Relaxed structures from a DFT study of Bi on Si's site at the perfect screw dislocation in Si (Fd-3m)

They can include metastable forms and reference structures, such as a clean host or a free molecule. Learned potentials proposed many of the starting structures, and made any amorphous part.

The defect in the dipole's cell (BiSi575, net moment 1 μB), relaxed in r2SCAN:
576
Lattice="20.3435 -18.8596 1.9249 19.8426 18.8596 -1.9245 0 0 15.3992" pbc="T T T"
Si 28.889 9.817 -0.95
Si 13.286 8.965 -0.696
Si 26.655 9.077 -0.73
Si 13.28 6.609 -0.629
Si 15.506 9.77 -0.555
Si 24.413 13.013 -0.574
Si 17.764 5.875 -0.462
Si 24.437 5.927 -0.526
Si 19.975 9.039 -0.494
Si 22.196 9.845 -0.534
Si 15.509 12.128 -0.525
Si 22.191 12.204 -0.484
Si 19.981 6.683 -0.449
Si 17.727 12.932 -0.447
Si 17.79 3.521 -0.32
Si 17.708 15.287 -0.316
Si 19.918 16.105 -0.293
Si 13.568 -0.453 0.049
Si 15.732 0.363 -0.029
Si 39.066 0.387 0.007
Si 19.854 18.456 -0.045
Si 5.597 0.443 0.081
Si 24.644 -3.503 0.395
Si 13.502 -2.811 0.361
Si 5.485 2.787 0.359
Si 34.547 3.499 0.399
Si 26.868 -2.697 0.542
Si 28.627 0.684 0.491
Si 32.328 2.703 0.542
Si 11.318 -3.7 0.646
Si 7.717 3.508 0.608
Si 11.305 -6.019 0.722
Si 7.71 5.882 0.702
Si 29.144 -6.676 0.836
Si 30.011 6.679 0.859
Si 30.02 9.037 0.929
Si 9.054 -6.684 1.047
Si 9.925 6.649 1.048
Si 9.927 9.012 0.967
Si 31.367 -5.922 1.182
Si 27.752 6.04 1.194
Si 12.165 9.75 1.188
Si 25.543 9.856 1.241
Si 31.367 -3.55 1.286
Si 12.204 2.678 1.349
Si 27.73 3.728 1.287
Si 14.411 5.84 1.341
Si 25.545 12.219 1.301
Si 6.764 -2.662 1.379
Si 16.633 6.643 1.438
Si 23.32 6.709 1.408
Si 16.629 8.999 1.386
Si 23.318 9.067 1.374
Si 18.849 9.804 1.43
Si 14.388 12.907 1.39
Si 4.546 -3.484 1.5
Si 33.596 -2.806 1.526
Si 25.555 2.799 1.545
Si 14.425 3.483 1.49
Si 21.102 5.904 1.483
Si 18.844 12.159 1.471
Si 21.06 12.968 1.463
Si 10.285 -0.548 1.603
Si 18.913 2.735 1.638
Si 21.123 3.548 1.617
Si 21.034 15.322 1.603
Si 33.536 -0.466 1.865
Si 23.308 -0.383 1.931
Si 2.2 0.418 1.906
Si 12.404 0.354 1.883
Si 18.983 0.385 1.903
Si 25.466 0.437 1.866
Si 35.744 0.363 1.926
Si 16.778 -0.432 1.953
Si 6.677 -0.338 2.028
Si 19.158 -16.121 2.184
Si 21.368 -15.305 2.204
Si 21.275 -3.541 2.208
Si 16.83 -2.784 2.185
Si 21.346 -12.95 2.335
Si 19.087 -6.698 2.339
Si 21.304 -5.894 2.349
Si 14.618 -3.588 2.291
Si 23.484 -2.724 2.255
Si 35.662 2.707 2.274
Si 4.36 3.576 2.285
Si 16.889 -12.209 2.378
Si 23.565 -12.147 2.408
Si 16.877 -9.854 2.427
Si 23.564 -9.79 2.439
Si 19.098 -9.053 2.383
Si 14.63 -5.942 2.422
Si 14.668 -13.003 2.474
Si 25.788 -6.628 2.511
Si 10.154 -2.771 2.513
Si 12.412 -9.086 2.628
Si 25.784 -8.984 2.575
Si 12.415 -6.739 2.634
Si 28.036 -3.494 2.582
Si 31.155 3.503 2.583
Si 28.025 -5.864 2.698
Si 8.813 2.868 2.655
Si 31.151 5.864 2.711
Si 8.711 0.562 2.931
Si 28.753 0.605 2.937
Si 28.89 9.836 2.908
Si 7.934 -5.864 3.038
Si 11.059 5.846 3.041
Si 32.519 -6.76 3.104
Si 28.9 2.916 3.126
Si 7.946 -3.496 3.155
Si 30.244 -2.769 3.212
Si 11.061 3.481 3.183
Si 13.287 6.624 3.226
Si 26.646 6.745 3.172
Si 13.285 8.983 3.158
Si 26.655 9.095 3.153
Si 24.431 5.939 3.335
Si 15.509 9.774 3.295
Si 22.193 9.839 3.314
Si 15.507 12.13 3.325
Si 24.41 13.002 3.266
Si 34.721 -3.597 3.445
Si 17.757 5.867 3.386
Si 19.976 6.676 3.397
Si 19.972 9.032 3.354
Si 22.19 12.196 3.363
Si 17.725 12.936 3.404
Si 36.934 -2.787 3.549
Si 3.399 -2.716 3.482
Si 15.563 2.696 3.473
Si 17.779 3.511 3.526
Si 24.441 3.584 3.464
Si 17.703 15.291 3.536
Si 22.234 2.771 3.567
Si 19.913 16.107 3.562
Si 3.245 -0.377 3.82
Si 36.903 -0.434 3.797
Si 26.722 -0.337 3.752
Si 15.604 0.355 3.829
Si 22.265 0.421 3.838
Si 39.102 0.386 3.842
Si 19.849 18.457 3.832
Si 13.379 -0.459 3.931
Si 20.083 -0.403 3.861
Si 5.409 0.438 3.898
Si 32.502 0.366 3.869
Si 22.494 -16.092 4.102
Si 18.036 -15.342 4.144
Si 17.947 -3.57 4.126
Si 20.157 -2.754 4.104
Si 30.386 -0.552 4.143
Si 24.63 -3.49 4.242
Si 13.49 -2.803 4.21
Si 5.472 2.796 4.21
Si 18.008 -12.985 4.282
Si 24.686 -12.93 4.335
Si 20.228 -12.178 4.27
Si 20.219 -9.821 4.31
Si 15.753 -6.724 4.335
Si 22.435 -6.659 4.298
Si 17.97 -5.924 4.258
Si 34.524 3.493 4.26
Si 13.541 -12.233 4.444
Si 15.756 -9.08 4.369
Si 22.442 -9.018 4.35
Si 24.657 -5.852 4.392
Si 26.849 -2.668 4.361
Si 32.303 2.69 4.407
Si 26.91 -12.151 4.505
Si 13.537 -9.881 4.508
Si 26.91 -9.796 4.516
Si 11.258 -3.523 4.46
Si 7.656 3.684 4.494
Si 11.265 -5.897 4.558
Si 7.669 6.003 4.567
Si 29.149 -6.688 4.685
Si 30.014 6.664 4.701
Si 29.14 -9.047 4.761
Si 9.931 9.02 4.815
Si 30.017 9.025 4.773
Si 9.049 -6.662 4.906
Si 9.922 6.663 4.892
Si 31.403 -6.025 5.006
Si 27.789 5.921 5.047
Si 31.417 -3.703 5.074
Si 27.788 3.558 5.146
Si 12.165 9.759 5.055
Si 25.526 9.884 5.097
Si 6.774 -2.694 5.2
Si 12.214 2.648 5.228
Si 14.411 5.826 5.191
Si 16.63 8.996 5.235
Si 23.311 9.071 5.228
Si 25.529 12.235 5.159
Si 14.389 12.905 5.244
Si 4.553 -3.501 5.338
Si 14.434 3.466 5.346
Si 21.093 5.909 5.335
Si 16.633 6.638 5.289
Si 23.309 6.715 5.263
Si 18.852 9.803 5.279
Si 18.849 12.159 5.319
Si 21.067 12.971 5.312
Si 33.603 -2.815 5.372
Si 25.567 2.795 5.389
Si 21.044 15.327 5.449
Si 8.691 0.533 5.452
Si 18.902 2.737 5.487
Si 21.112 3.555 5.469
Si 33.667 -0.456 5.695
Si 6.573 -0.37 5.732
Si 18.959 0.385 5.736
Si 25.638 0.448 5.676
Si 16.772 -0.435 5.761
Si 23.427 -0.373 5.767
Si 2.208 0.416 5.807
Si 35.834 0.36 5.768
Si 12.301 0.323 5.878
Si 19.169 -16.124 6.03
Si 16.822 -2.784 6.028
Si 21.379 -15.312 6.05
Si 14.613 -3.593 6.137
Si 21.281 -3.532 6.062
Si 23.495 -2.716 6.111
Si 35.677 2.701 6.114
Si 4.358 3.575 6.141
Si 21.353 -12.957 6.183
Si 16.883 -12.21 6.231
Si 19.097 -9.05 6.235
Si 19.089 -6.695 6.193
Si 21.308 -5.888 6.2
Si 14.661 -13.01 6.332
Si 23.572 -12.155 6.258
Si 16.876 -9.853 6.28
Si 23.564 -9.799 6.288
Si 14.629 -5.947 6.264
Si 25.791 -9.019 6.418
Si 12.406 -6.727 6.437
Si 25.783 -6.657 6.353
Si 28.004 -3.51 6.394
Si 8.821 2.755 6.36
Si 31.122 3.487 6.444
Si 12.405 -9.083 6.451
Si 28.009 -5.876 6.537
Si 10.164 -2.881 6.507
Si 31.134 5.856 6.563
Si 30.364 -0.584 6.657
Si 10.266 -0.575 6.783
Si 28.888 9.822 6.752
Si 7.917 -5.858 6.898
Si 30.253 -2.895 6.911
Si 11.043 5.844 6.883
Si 32.517 -6.752 6.98
Si 7.917 -3.493 7.035
Si 11.029 3.477 7.005
Si 26.644 6.741 6.974
Si 13.289 8.957 7.002
Si 26.652 9.087 6.976
Si 28.904 2.785 7.065
Si 13.281 6.604 7.07
Si 15.507 9.768 7.144
Si 24.412 13.015 7.13
Si 17.763 5.876 7.24
Si 24.433 5.933 7.176
Si 19.974 9.039 7.208
Si 22.194 9.847 7.168
Si 15.509 12.125 7.174
Si 22.191 12.204 7.217
Si 34.721 -3.6 7.293
Si 3.418 -2.719 7.324
Si 15.579 2.705 7.335
Si 24.444 3.578 7.308
Si 19.98 6.683 7.253
Si 17.727 12.929 7.251
Si 36.93 -2.79 7.404
Si 22.233 2.769 7.408
Si 17.789 3.522 7.383
Si 17.707 15.283 7.382
Si 19.917 16.103 7.407
Si 32.398 0.322 7.565
Si 22.271 0.416 7.645
Si 3.38 -0.376 7.681
Si 20.069 -0.403 7.691
Si 26.635 -0.378 7.694
Si 36.891 -0.44 7.672
Si 15.731 0.364 7.675
Si 39.075 0.386 7.705
Si 19.859 18.455 7.652
Si 13.568 -0.452 7.751
Si 5.601 0.443 7.781
Si 28.747 0.555 7.907
Si 22.49 -16.091 7.964
Si 18.043 -15.338 7.988
Si 17.939 -3.565 7.974
Si 20.15 -2.754 7.951
Si 18.012 -12.984 8.128
Si 20.23 -12.179 8.115
Si 22.433 -6.665 8.147
Si 17.963 -5.921 8.107
Si 24.634 -3.51 8.089
Si 13.503 -2.81 8.062
Si 5.486 2.787 8.059
Si 34.524 3.47 8.094
Si 24.688 -12.93 8.195
Si 20.22 -9.824 8.157
Si 15.75 -9.08 8.22
Si 22.441 -9.021 8.197
Si 15.743 -6.724 8.186
Si 24.655 -5.868 8.236
Si 26.853 -2.702 8.22
Si 32.305 2.646 8.218
Si 13.524 -12.226 8.295
Si 11.318 -3.699 8.347
Si 7.718 3.508 8.307
Si 26.904 -12.133 8.403
Si 13.522 -9.862 8.355
Si 26.907 -9.783 8.392
Si 11.305 -6.017 8.423
Si 7.71 5.882 8.401
Si 29.145 -6.682 8.526
Si 29.144 -9.044 8.611
Si 30.013 6.674 8.555
Si 30.02 9.033 8.627
Si 9.053 -6.68 8.748
Si 9.925 6.65 8.747
Si 9.926 9.012 8.664
Si 31.374 -5.948 8.855
Si 31.383 -3.589 8.917
Si 27.76 6.011 8.879
Si 12.166 9.746 8.883
Si 25.543 9.857 8.948
Si 27.751 3.691 8.954
Si 14.41 5.843 9.045
Si 25.544 12.22 9.005
Si 6.764 -2.662 9.08
Si 12.203 2.679 9.05
Si 16.632 6.644 9.14
Si 23.32 6.711 9.112
Si 16.628 9.001 9.087
Si 23.317 9.068 9.077
Si 18.848 9.805 9.132
Si 14.386 12.906 9.087
Si 4.546 -3.483 9.202
Si 33.594 -2.814 9.217
Si 25.566 2.795 9.234
Si 14.424 3.486 9.193
Si 21.102 5.905 9.186
Si 18.842 12.16 9.173
Si 21.058 12.968 9.165
Si 10.284 -0.547 9.304
Si 18.914 2.736 9.341
Si 21.124 3.549 9.321
Si 21.032 15.321 9.304
Si 33.513 -0.465 9.488
Si 25.496 0.434 9.543
Si 23.331 -0.383 9.621
Si 2.204 0.417 9.605
Si 12.403 0.355 9.585
Si 18.982 0.386 9.61
Si 35.729 0.357 9.596
Si 16.777 -0.432 9.658
Si 6.678 -0.337 9.73
Si 19.159 -16.123 9.883
Si 21.369 -15.305 9.904
Si 21.275 -3.541 9.908
Si 16.83 -2.784 9.888
Si 21.346 -12.951 10.034
Si 19.085 -6.701 10.038
Si 21.303 -5.895 10.047
Si 14.618 -3.588 9.992
Si 23.486 -2.725 9.952
Si 35.655 2.699 9.968
Si 4.361 3.576 9.985
Si 16.879 -12.22 10.077
Si 23.564 -12.149 10.108
Si 16.872 -9.862 10.127
Si 23.562 -9.793 10.138
Si 19.094 -9.058 10.082
Si 14.63 -5.943 10.123
Si 14.655 -13.025 10.17
Si 25.785 -6.636 10.205
Si 10.154 -2.77 10.214
Si 12.412 -9.088 10.328
Si 25.783 -8.99 10.273
Si 12.415 -6.74 10.334
Si 28.024 -3.513 10.25
Si 31.157 3.486 10.26
Si 28.022 -5.877 10.388
Si 28.768 0.573 10.389
Si 8.812 2.869 10.355
Si 31.151 5.85 10.404
Si 8.71 0.564 10.633
Si 28.892 9.83 10.607
Si 7.934 -5.864 10.74
Si 11.059 5.85 10.741
Si 32.52 -6.768 10.789
Si 30.26 -2.856 10.834
Si 28.916 2.861 10.786
Si 26.662 9.077 10.85
Si 7.946 -3.495 10.857
Si 11.06 3.484 10.883
Si 13.284 6.632 10.929
Si 26.66 6.72 10.864
Si 13.281 8.993 10.862
Si 24.438 5.933 11.032
Si 15.507 9.778 10.996
Si 22.192 9.839 11.015
Si 15.503 12.134 11.026
Si 24.409 13.003 10.967
Si 34.717 -3.598 11.14
Si 17.756 5.868 11.087
Si 19.976 6.677 11.099
Si 19.972 9.033 11.055
Si 22.189 12.196 11.063
Si 17.721 12.938 11.105
Si 36.931 -2.792 11.245
Si 3.397 -2.716 11.183
Si 15.563 2.698 11.175
Si 17.779 3.512 11.227
Si 24.455 3.578 11.158
Si 17.699 15.293 11.236
Si 22.245 2.767 11.265
Si 19.909 16.107 11.262
Si 30.446 -0.601 11.435
Si 26.783 -0.35 11.405
Si 3.244 -0.376 11.522
Si 36.894 -0.439 11.474
Si 15.602 0.356 11.531
Si 22.291 0.417 11.535
Si 32.545 0.374 11.523
Si 39.094 0.384 11.532
Si 19.837 18.457 11.53
Si 13.378 -0.459 11.632
Si 20.101 -0.403 11.561
Si 5.408 0.439 11.6
Si 22.495 -16.093 11.802
Si 18.03 -15.346 11.841
Si 17.951 -3.57 11.827
Si 20.162 -2.755 11.804
Si 24.639 -3.493 11.935
Si 13.489 -2.803 11.91
Si 5.472 2.797 11.91
Si 18.004 -12.989 11.98
Si 24.686 -12.931 12.035
Si 20.225 -12.181 11.969
Si 20.218 -9.823 12.009
Si 22.441 -9.02 12.049
Si 15.753 -6.726 12.035
Si 22.435 -6.66 11.996
Si 17.971 -5.925 11.958
Si 26.864 -2.679 12.043
Si 34.519 3.485 11.958
Si 13.538 -12.241 12.141
Si 15.755 -9.083 12.068
Si 24.659 -5.857 12.088
Si 32.292 2.686 12.1
Si 26.91 -12.151 12.204
Si 13.537 -9.888 12.206
Si 26.91 -9.797 12.215
Si 11.257 -3.525 12.16
Si 7.657 3.686 12.194
Si 11.264 -5.899 12.258
Si 7.67 6.005 12.267
Si 29.146 -6.688 12.382
Si 30.019 6.652 12.397
Si 29.14 -9.047 12.459
Si 9.93 9.027 12.517
Si 30.018 9.016 12.471
Si 9.05 -6.666 12.606
Si 9.922 6.668 12.593
Si 31.407 -6.038 12.692
Si 31.43 -3.717 12.745
Si 27.803 5.886 12.74
Si 27.81 3.509 12.838
Si 12.16 9.776 12.76
Si 25.53 9.876 12.791
Si 6.773 -2.693 12.9
Si 12.213 2.649 12.927
Si 14.409 5.83 12.892
Si 16.629 8.998 12.935
Si 23.313 9.067 12.926
Si 25.531 12.229 12.856
Si 14.387 12.911 12.947
Si 4.552 -3.501 13.039
Si 14.432 3.468 13.046
Si 21.097 5.906 13.033
Si 16.631 6.64 12.989
Si 23.314 6.71 12.96
Si 18.851 9.805 12.979
Si 18.847 12.162 13.019
Si 21.066 12.972 13.012
Si 33.605 -2.813 13.074
Si 25.579 2.786 13.085
Si 21.042 15.328 13.148
Si 8.69 0.533 13.153
Si 18.907 2.736 13.185
Si 21.118 3.552 13.165
Si 33.685 -0.451 13.382
Si 6.572 -0.37 13.433
Si 18.966 0.384 13.431
Si 25.699 0.444 13.356
Si 16.777 -0.436 13.458
Si 23.469 -0.375 13.46
Si 2.199 0.416 13.506
Si 35.85 0.364 13.452
Si 12.299 0.324 13.578
Si 19.166 -16.126 13.727
Si 21.376 -15.315 13.748
Si 16.823 -2.785 13.726
Si 14.613 -3.594 13.836
Si 21.291 -3.53 13.761
Si 23.51 -2.717 13.809
Si 35.678 2.703 13.811
Si 4.356 3.575 13.841
Si 21.35 -12.96 13.881
Si 16.881 -12.213 13.93
Si 19.097 -9.051 13.935
Si 19.091 -6.694 13.892
Si 21.312 -5.887 13.899
Si 14.657 -13.016 14.032
Si 23.569 -12.159 13.957
Si 16.875 -9.855 13.979
Si 23.559 -9.805 13.988
Si 14.629 -5.948 13.963
Si 12.405 -9.088 14.149
Si 25.785 -9.03 14.118
Si 12.406 -6.731 14.135
Si 25.77 -6.673 14.052
Si 27.969 -3.544 14.097
Si 8.821 2.756 14.061
Si 27.992 -5.901 14.239
Si 10.163 -2.881 14.206
Si 31.121 3.481 14.154
Bi 30.295 -0.49 14.258
Si 31.133 5.853 14.268
Si 10.265 -0.576 14.482
Si 7.918 -5.86 14.596
Si 30.235 -3.076 14.619
Si 11.042 5.846 14.583
Si 32.507 -6.727 14.691
Si 7.916 -3.496 14.734
Si 11.029 3.478 14.704
Si 26.65 6.728 14.664
Si 28.893 2.817 14.823
Si 34.719 -3.595 14.998
Si 3.416 -2.717 15.024
Si 15.58 2.703 15.031
Si 24.45 3.571 15.004
Si 36.928 -2.785 15.107
Si 22.237 2.766 15.105
Si 22.287 0.413 15.334
Si 32.587 0.411 15.329
Si 3.374 -0.375 15.38
Si 20.08 -0.404 15.384
Si 26.625 -0.37 15.43
Si 36.878 -0.436 15.377
Si 20.154 -2.754 15.648
Si 22.488 -16.091 15.663
Si 18.044 -15.337 15.686
Si 17.942 -3.565 15.672
Si 18.013 -12.983 15.827
Si 20.231 -12.178 15.814
Si 22.435 -6.662 15.848
Si 17.964 -5.921 15.806
Si 24.688 -12.93 15.895
Si 20.222 -9.822 15.857
Si 15.75 -9.081 15.919
Si 22.443 -9.019 15.897
Si 15.744 -6.724 15.885
Si 24.659 -5.864 15.938
Si 13.525 -12.229 15.996
Si 26.904 -12.131 16.104
Si 13.521 -9.864 16.054
Si 26.907 -9.781 16.095
Si 29.144 -9.039 16.315
